Compound & Case & Functional & Remark & A_iso(¹⁷⁷Hf) [MHz] & Dipolar ¹⁷⁷Hf hyperfine coupling constant T (A∥ = a_iso + 2T) [MHz] \\
\hline
monoclinic HfO2 & N in an interstitial position adjacent to H in an interstitial position, charge -1, spin 1/2, about C1 symmetry, nucleus: Hf with 7 O at 2.12 to 2.30 Å, 1 N at 2.21 Å and 1 H at 2.45 Å, 2.21 Å from the atom with the most spin & PBEsol on HSE06 geometries & this charge is never the stable one; the isotropic part lacks core polarization & -20.2 & -0.45 \\